DFT (PBEsol) gives the Ba-Ag-Ga compound Ba2AgGa in R3m (remark: doubtful) a mean Fermi speed of 2.949 10⁵ m/s. vdW-DF-cx predicts that the Zn-Al compound ZnAl in R-3m (remark: doubtful) has a mean Fermi speed of 11.49 10⁵ m/s. WC predicts that Ni2AuSi in P4/mmm (on the lattice of Ni2AuGa) has a mean Fermi speed of 3.018 10⁵ m/s. HSE06 hybrid DFT predicts that the Ag-In compound AgIn in P4/nmm (remark: doubtful) has a mean Fermi speed of 10.82 10⁵ m/s. WC predicts that the Ba-Sr-Na compound Ba2SrNa in F-43m (remark: doubtful) has a mean Fermi speed of 2.366 10⁵ m/s. r2SCAN+rVV10 predicts that L12 TiPd3 ((111) plane strained biaxially by -1.5%) has a mean Fermi speed of 2.384 10⁵ m/s, a strain energy Es of 9.254 meV/atom and a ⟨σ∥⟩ (tension positive) of -6.833 GPa. DFT (PBEsol) gives the Mo-Au compound MoAu in P2_1/m a mean Fermi speed of 5.993 10⁵ m/s. optB88-vdW predicts that zirconium monosulfide (ZrS) in P4/nmm ((110) plane strained biaxially by +0.8%) (remark: doubtful) has a mean Fermi speed of 4.513 10⁵ m/s.